Calculated properties

1. PdCa3N (Pmma, orthorhombic): r2SCAN Js 0.047 T, DOS spin polarization at EF 4 %
2. Sn4Zn3ScBa2 (P-4m2, tetragonal): r2SCAN barium 5p occupation number per atom 6.0, band center ε_5p − EF of occupied Ba states -14.13 eV, scandium 3d occupation number per atom 1.8, band center ε_3d − EF of occupied Sc states -1.81 eV, zinc 3d occupation number per atom 10, band center ε_3d − EF of occupied Zn states -7.78 eV